Task: estimate the r2SCAN result for Ge2ON2 (space group Amm2).
Answer: density 4.09 g/cm³, energy above competing phases 50 meV/atom and cohesive energy 4.65 eV/atom

Task: estimate the r2SCAN+rVV10 result for Na2SiC2O4F6 (space group P-3m1).
Answer: density 1.81 g/cm³ and cohesive energy 5.08 eV/atom